DFT results

O₃PdSr (space group P6₃22) by SG4 -> direction-averaged hole mass m_h (harmonic mean) 2.518 m0, G_H 41.58 GPa, Young's modulus (Voigt–Reuss–Hill average) 109.1 GPa, elastic constant C11 124.4 GPa, elastic constant C12 68.81 GPa
NiO₃Pt (space group R3̄) by r2SCAN meta-GGA (remark: doubtful) -> direction-averaged hole mass m_h (harmonic mean) 3.466 m0
KLaSe2 (space group R-3m) by WC -> direction-averaged hole mass m_h (harmonic mean) 0.608 m0
AsCdHgI₃Zn (space group Pm) by DFT (PBEsol) -> direction-averaged hole mass m_h (harmonic mean) 0.273 m0, G_H 7.63 GPa, Young's modulus (Voigt–Reuss–Hill average) 19.99 GPa, maximum zone-centre phonon frequency ω_max of the modelled cell 251.3 1/cm, formation energy referenced to the Pm phases of Cd₂HgAsI₃ and Zn₂HgAsI₃ -1.546 meV/atom, ν_H 0.310
HgAs2 (space group Pna21) by DFT (PBEsol) -> direction-averaged hole mass m_h (harmonic mean) 0.475 m0, G_H 20.44 GPa, Young's modulus (Voigt–Reuss–Hill average) 53.83 GPa, maximum zone-centre phonon frequency ω_max of the modelled cell 256.7 1/cm, ν_H 0.317, longitudinal acoustic velocity (polycrystalline average) 3.256 km/s
Ge₃O₈Pb (space group R3̄) by HSE06 hybrid DFT (remark: doubtful) -> direction-averaged hole mass m_h (harmonic mean) 1.594 m0
Mg₂P₄PbSi (space group I4̄) by r2SCAN meta-GGA -> direction-averaged hole mass m_h (harmonic mean) 0.348 m0
CdMg₂SSe₃Zn (space group Cm) by r²SCAN+D3(BJ) -> direction-averaged hole mass m_h (harmonic mean) 0.445 m0, formation energy referenced to the I4̄2m phases of Mg₂CdZnSe₄ and Mg₂CdZnS₄ 3.250 meV/atom
AgH₆RhZn (space group F4̄3m) by r2SCAN meta-GGA -> direction-averaged hole mass m_h (harmonic mean) 0.793 m0
Be₂MgSe₅Zn₂ (space group R3m) by r2SCAN meta-GGA -> direction-averaged hole mass m_h (harmonic mean) 0.423 m0
Cs3Li2I5 (space group Imm2) by DFT (PBEsol) -> direction-averaged hole mass m_h (harmonic mean) 0.900 m0, G_H 6.33 GPa, Young's modulus (Voigt–Reuss–Hill average) 16.26 GPa, ν_H 0.284, longitudinal acoustic velocity (polycrystalline average) 2.196 km/s
BAl4As4Sb (space group I-4m2) by MS-PBEl -> direction-averaged hole mass m_h (harmonic mean) 0.383 m0